Computed values

1. O2Ti in P4_2/nmc: DFT-LDA calculated band gap 2.4 eV; vs observed: O2Ti (phase not stated): band gap = 3.2 eV
2. Mg2ZnO3 in C2/m, -1% biaxial strain in the (001) plane: PBE0@PBE calculated band gap 5.4 eV
3. GaAlB2N4 in Cm, -3% biaxial strain in the (100) plane, other dimensions held: HSE06@PBE calculated band gap 5.5 eV
4. Cd3O8Sc2Sn in Cm, uniaxial strain ∥ [001]: +1%: revTPSS calculated band gap 1.1 eV
5. Ag9AuBiIn in Pm: DFT (PBEsol) calculated band gap 0.0 eV
6. Al2Se3 in Cc: DFT (PBEsol) calculated band gap 1.8 eV; vs observed: band gap = 3.1 eV (α, monoclinic)
7. GeNiSiTi in Pm, ε_biax = +1.6% in the (001) plane: r2SCAN meta-GGA calculated band gap 0.0 eV
8. S3W in P6/mmm: HSE03 calculated band gap 0.0 eV
9. GeO4Si in Cmmm, ε_biax = +3% in the (001) plane: GW (G₀W₀@PBEsol) calculated band gap 5.1 eV
10. CdCu in Amm2: WC calculated band gap 0.0 eV
11. GePbSnTe4, two-dimensional crystal, isotropic in-plane strain of -0.8%: PW91 calculated band gap 0.0 eV
12. rhombohedral AlLaO3 in R-3c: HSE06@PBE calculated band gap 5.9 eV; vs observed: band gap = 5.6 eV (perovskite)
13. SiTi2 in R-3m: r²SCAN+rVV10 calculated band gap 0.0 eV
14. AlGa2O6Sc in R3: B3LYP calculated band gap 6.3 eV
15. Ba4Sb2O in I4/mmm, on the lattice of Sr4Sb2O: DFT (PBEsol) calculated band gap 0.2 eV
16. HfZr2GeO8 in Cm: DFT (PBE) calculated band gap 3.4 eV